{"formula": "Au2MgSiO4", "sg": "C2/m", "xc": "GGA-PBEsol", "θD from elastic constants [K]": 398.9}
{"formula": "Ba2V2Se2OF2", "sg": "I4/mmm", "case": "ε_[100] = +0.75%, uniaxial", "xc": "r²SCAN", "remark": "not the ground state", "net spin moment [μ_B/atom]": 0.7}
{"formula": "TiMo3C2P2", "sg": "P3m1", "xc": "HSE03+SOC", "theoretical bandgap energy [eV]": 0.0}
{"formula": "Pt3IrSi2", "sg": "P-4m2", "xc": "HSE", "theoretical bandgap energy [eV]": 0.0}